intermetallic CaPd3Sn2 in #191 by r²SCAN → mean Bader charge (Ca) 1.48 e, mean Bader charge (Pd) -0.68 e, mean Bader charge (Sn) 0.28 e
Cu2CdGeTeS3 in #8 by r²SCAN → mean electron mass 0.13 m_e
Na3LiU3S8 (sodium lithium uranium sulfide) in #166 by r2SCAN shifted to the HSE06 gap → refractive index at long wavelengths 2.38, electronic permittivity 5.66, refractive index at 589 nm 2.80, birefringence at long wavelengths 0.449, birefringence at 589 nm 0.934, onset of direct absorption at 1 per μm 2.36 eV
LaNi2GeP in #129 by r²SCAN → mean interband ε2 from 800 to 2500 nm 24
Sr2RhIrO6 (strontium rhodium iridium oxide) in #12 by r²SCAN → net moment 0.20 μB/atom
Cs3TaS4 (cesium tantalum sulfide) in #62 by r2SCAN+rVV10 → mean electron mass 2.20 m_e
YMoRu in Imma by r²SCAN → plasma frequency 4.77 eV, rms Fermi velocity 4.27 ×10⁵ m/s, resistivity times mean free path 10.0 ×10⁻¹⁶ Ω m², lowest plasma frequency 4.21 eV, highest plasma frequency 5.26 eV, resistivity times mean free path along best axis 8.13 ×10⁻¹⁶ Ω m²
Rb5PdAs2 in P63/mmc by HSE → sizes of the largest moments within atomic spheres (Pd) 0.27 μB, sizes of the largest moments within atomic spheres (As) 0.14 μB